SnSiSeTe monolayer of the SnS structure type whose top side carries Si and Se and whose bottom side carries Sn and Te, in a form with the polar displacement along the diagonal, on its own relaxed lattice / r2SCAN+rVV10 (remark: not checked against measurements; the gap closes away from the polar form, so it's sensitive to the k-mesh) / E − E_polar 100.95 meV per 4-atom cell
an SnS-type monolayer of PbSnSeTe (Sn and Te above, Pb and Se below), second-lowest form kept from a search in a 2×2 cell, on the polar form's lattice, space group P4mm / r2SCAN+rVV10 (remark: not checked against measurements; only roughly relaxed, and may have returned to the polar or another known form) / E − E_polar 3.00 meV per 4-atom cell / magnitude of the electrostatic potential drop across it 0.51 V / thickness between the outermost atomic planes 2.97 Å
Janus monolayer Si2STe of SnS type with Si–S in the top sublayer and Si–Te in the bottom sublayer, in a form with the polar displacement turned along the zigzag axis, on the polar form's lattice / r2SCAN (remark: not checked against measurements; the gap closes away from the polar form, so it's sensitive to the k-mesh) / E − E_polar 855.06 meV per 4-atom cell
Janus monolayer Ge2STe of SnS type with Ge–S in the top sublayer and Ge–Te in the bottom sublayer, in a form that is relaxed from a start with the two planes slid opposite ways, and the metals close together between the chalcogens, on the polar form's lattice / r2SCAN+rVV10 (remark: not checked against measurements; the gap closes away from the polar form, so it's sensitive to the k-mesh) / E − E_polar -126.16 meV per 4-atom cell
an SnS-type monolayer of SnGeSeTe (Ge and Se above, Sn and Te below), in a form with the polar displacement along the diagonal, on its own relaxed lattice / PBEsol (remark: not checked against measurements; the gap closes away from the polar form, so it's sensitive to the k-mesh) / E − E_polar 30.06 meV per 4-atom cell
ML GeS (structure type: SnS), at -1% biaxial strain, in a form that is relaxed from a start with the two planes slid opposite ways, and the metals close together between the chalcogens, on the polar form's lattice / PBEsol (remark: not checked against measurements) / E − E_polar 85.65 meV per 4-atom cell